{"compound": "cubic GaAs", "system": "Ir dopant on a Ga site, charge +1, spin 1/2, about C3v symmetry, nucleus: As with 1 Ir at 2.40 Å and 3 Ga at 2.48 Å, 2.4 Å from the atom with the most spin", "method": "PBEsol on HSE06 geometries", "remark": "sensitive to the k-mesh; rough, as it's sensitive to the k-mesh; the isotropic part lacks core polarization; in a test radical the isotropic part was over 25% off the all-electron value", "isotropic hyperfine coupling to arsenic-75 [MHz]": 148, "⁷⁵As anisotropic hyperfine constant b (A∥ = a + 2b) [MHz]": 40.7}